[r2SCAN+D3(BJ)-ATM] monoclinic Au2Cs3KP2 in Pm, #6: heat of formation = -0.58 eV/atom
[GW (G0W0 from r2SCAN)] monoclinic AsBaH in P21/m, #11: computed minimum vertical band gap = 1.670 eV